| crystal | space group | functional | result |
|---|---|---|---|
| Co2AlSi2 | P-3m1 | GGA-PBEsol | ρ 5.55 g/cc; formation energy ΔE$_{cp}$ relative to the most competing phases 32 meV/atom; electronic DOS g(E$_F$) 0.29 per eV per atom |
| SrSiN2 | P21/c | r²SCAN+rVV10 | ρ 4.38 g/cc; formation energy ΔE$_{cp}$ relative to the most competing phases -93 meV/atom; atomization energy per atom 5.55 eV/atom |
| Li$_{17}$Ag$_3$Sn$_6$ | P31m, No. 157 | r²SCAN+rVV10 | ρ 4.08 g/cc; formation energy ΔE$_{cp}$ relative to the most competing phases 19 meV/atom; atomization energy per atom 2.60 eV/atom; electronic DOS g(E$_F$) 0.27 per eV per atom |
| BiZn$_2$FeTi$_2$(PO$_4$)$_6$ | R3, No. 146 | r²SCAN+U | ρ 3.97 g/cc; formation energy ΔE$_{cp}$ relative to the most competing phases 61 meV/atom |